Calculated properties

formula & system & functional & remark & result \\
\hline
free-standing Hf0.5Zr0.5O2 slab (parent phase: polar orthorhombic Pca21, orientation: (001), cation layers: 7) & c-axis bulk polarization, alternating hafnium and zirconium planes, uncovered surfaces, face polarity assigned as cut & HSE06 on r2SCAN+rVV10 geometries & not checked against measurements; the film left that phase as it relaxed, and what it became depends on the search; the k-mesh can miss a band edge & ionization potential of the positively poled surface 8.17 eV; ionisation energy I of the surface with negative bound charge 8.06 eV; E_ea (positively polarised face) 2.95 eV; E_ea (negatively polarised face) 2.84 eV; calculated electronic band gap (counting any surface states) 5.22 eV \\
(100)-cut slab of θ-Al2O3 (C2/m) with 6 cationic layers and vacuum on both sides & 11.8 × 2.9 × 5.6 Å cell setting, 2×1 lateral supercell, uptake of 3 HF per 33 Å² of each surface & one-shot HSE06 on r2SCAN+rVV10 orbitals and geometries & not checked against measurements; some molecules are loosely bound and turn easily; sensitive to the arrangement of H; the k-mesh can miss a band edge & ionisation potential averaged over the two faces 8.94 eV; electron affinity referenced to the mean vacuum level of the two surfaces 2.35 eV; calculated electronic band gap (counting any surface states) 6.58 eV \\
a free-standing (0001) film of 4 cation layers cut from wurtzite (P63mc) ZnO & 2×2 cell, with 1 × (O²⁻ added on the positive face and O²⁻ taken off on the negative face) per 36 Å² cell & one-shot HSE06 on r2SCAN+rVV10 orbitals and geometries & not checked against measurements; the k-mesh can miss a band edge & ionization potential of the positively poled surface 6.94 eV; ionisation energy I of the surface with negative bound charge 6.98 eV; E_ea (positively polarised face) 5.36 eV; E_ea (negatively polarised face) 5.40 eV; calculated electronic band gap (counting any surface states) 1.58 eV \\
a free-standing (101) film of 6 cation layers cut from polar orthorhombic (Pca21) HfO2 & polar axis c, with 1 × (OH⁻ added on the positive face and H⁺ added on the negative face) per 36 Å² cell & one-shot HSE06 on r2SCAN+rVV10 orbitals and geometries & not checked against measurements; sensitive to the arrangement of H; the k-mesh can miss a band edge & ionization potential of the positively poled surface 6.97 eV; ionisation energy I of the surface with negative bound charge 6.85 eV; E_ea (positively polarised face) 1.53 eV; E_ea (negatively polarised face) 1.41 eV; calculated electronic band gap (counting any surface states) 5.44 eV \\
a free-standing (001) film of 6 cation layers cut from tetragonal (P42/nmc) ZrO2 & indexed on a 3.6 × 3.6 × 5.2 Å cell, bare & r2SCAN+rVV10 & not checked against measurements; the k-mesh can miss a band edge & ionisation potential averaged over the two faces 7.60 eV; electron affinity referenced to the mean vacuum level of the two surfaces 3.69 eV; calculated electronic band gap (counting any surface states) 3.91 eV \\
free-standing HfO2 slab (parent phase: polar orthorhombic Pca21, orientation: (001), cation layers: 6) & polar axis c, 1×2 cell, with 2 × (OH⁻ added on the positive face and H⁺ added on the negative face), doped with 1 Al for Hf and 1 F for O per 52 Å² cell, dopants in the outermost cation layer at the polarization's positive face & r2SCAN+rVV10 & not checked against measurements; sensitive to the arrangement of H; the k-mesh can miss a band edge & ionization potential of the positively poled surface 6.85 eV; ionisation energy I of the surface with negative bound charge 5.88 eV; E_ea (positively polarised face) 2.62 eV; E_ea (negatively polarised face) 1.64 eV; calculated electronic band gap (counting any surface states) 4.24 eV \\
t-ZrO2 (101) slab in vacuum (P42/nmc, 6 cation layers) & indexed on a 3.6 × 3.6 × 5.2 Å cell, 1×2 cell, bare, doped with 2 Y for Zr and 1 O vacancy per 91 Å² cell, dopants in the middle layers & one-shot HSE06 on r2SCAN+rVV10 orbitals and geometries & not checked against measurements; the k-mesh can miss a band edge & ionisation energy I measured to the upper of the slab's two vacuum levels 8.01 eV; ionisation energy on the lower-vacuum-level side 7.79 eV; electron affinity (E_vac − E_C), higher-E_vac face 2.41 eV; electron affinity (EA) on the lower-vacuum-level side 2.19 eV; calculated electronic band gap (counting any surface states) 5.60 eV \\
unsupported (100) thin film of fluorite-structured CeO2 (Fm-3m) with 2 cation layers & clean slab & HSE06 on r2SCAN+rVV10 geometries & not checked against measurements; it may have no barrier to the lower form; only metastable; the k-mesh can miss a band edge & ionisation energy I measured to the upper of the slab's two vacuum levels 7.16 eV; ionisation energy on the lower-vacuum-level side 7.11 eV; electron affinity (E_vac − E_C), higher-E_vac face 3.70 eV; electron affinity (EA) on the lower-vacuum-level side 3.65 eV; calculated electronic band gap (counting any surface states) 3.46 eV \\
free-standing HfO2 slab (parent phase: monoclinic P21/c, orientation: (-111), cation layers: 6) & clean surfaces, 1 Mg substituting for Hf and 1 O vacancy per 44 Å² cell, dopants in the surface cation layer & r2SCAN+rVV10 & not checked against measurements; the k-mesh can miss a band edge & ionization energy (IE) on the side nearer the dopant atoms 6.55 eV; ionisation energy of the far face 6.84 eV; electron affinity χ on the dopant side 2.36 eV; EA (far face) 2.65 eV; calculated electronic band gap (counting any surface states) 4.19 eV \\
a free-standing (100) film of 5 cation layers cut from α-PbO2-type (Pbcn) GeO2 & indexed on a 4.3 × 5.3 × 4.8 Å cell, bare & r2SCAN+rVV10 & the same calculation in HSE06 missed its lab check; the k-mesh can miss a band edge & IE from the bulk valence band edge (two-face mean) 9.29 eV \\
a free-standing (100) film of 6 cation layers cut from brookite (Pbca) TiO2 & indexed on a 9.2 × 5.4 × 5.1 Å cell, at -2% biaxial strain, bare & HSE06 on r2SCAN+rVV10 geometries & this method missed its lab check; the k-mesh can miss a band edge & IE from the bulk valence band edge (two-face mean) 8.70 eV \\
isolated slab of 3 cation layers cleaved from bulk α-Ga2O3 (corundum, R-3c) along the (01-12) plane & indexing cell: 5.0 × 5.0 × 13.4 Å, adsorbates: none & r2SCAN+rVV10 & the same calculation in HSE06 missed its lab check; the k-mesh can miss a band edge & ionization energy from the bulk VBM at the surface with the higher vacuum level 8.57 eV; ionization energy (IE) from the bulk VBM to the lower of the two faces' vacuum levels 7.18 eV \\
free-standing rs-MgO(110) (bulk space group Fm-3m, thickness of 10 cation layers) & 2×2 slab, coverage of 5 H2O per 50 Å² on each face & r2SCAN+rVV10 & the same calculation in HSE06 missed its lab check; some molecules are loosely bound and turn easily; sensitive to the arrangement of H; the k-mesh can miss a band edge & IE from the bulk valence band edge (two-face mean) 6.71 eV \\
freestanding (0001)-oriented film of wurtzite AlN (P63mc, 6 cation layers thick) & 2×2 cell (33 Å²), adsorbed ion pairs at 2 per cell, F⁻ on the positive face, H⁺ on the negative face & one-shot HSE06 on r2SCAN+rVV10 orbitals and geometries & this method missed its lab check; sensitive to the arrangement of H; the k-mesh can miss a band edge & IE from the bulk valence band edge (P⁺ face) 8.42 eV; ionisation energy I from bulk E_v at the surface with negative bound charge 7.91 eV \\
a free-standing (001) film of 6 cation layers cut from polar orthorhombic (Pca21) ZrO2 & polar axis c, 1×2 cell, with 2 × (OH⁻ added on the positive face and H⁺ added on the negative face), doped with 1 Sr for Zr and 1 O vacancy per 53 Å² cell, dopants in the outermost cation layer at the polarization's positive face & one-shot HSE06 on r2SCAN+rVV10 orbitals and geometries & not checked against measurements; sensitive to the arrangement of H; the k-mesh can miss a band edge & ionization potential of the positively poled surface 7.79 eV; ionisation energy I of the surface with negative bound charge 6.30 eV; E_ea (positively polarised face) 2.79 eV; E_ea (negatively polarised face) 1.30 eV; calculated electronic band gap (counting any surface states) 5.00 eV \\